Computed values

With HSE06+D3, we obtain for GaCl₂I [C2/m, no. 12] (at 6 GPa) (remark: without LO-TO splitting) an ω_max(Γ) of 436 1/cm.
Calculations on PbCdSn₂Se₄ [P2/m, no. 10] (+1.5% uniaxial strain along [100]) with PBEsol (remark: without LO-TO splitting) yield an ω_max(Γ) of 151 1/cm.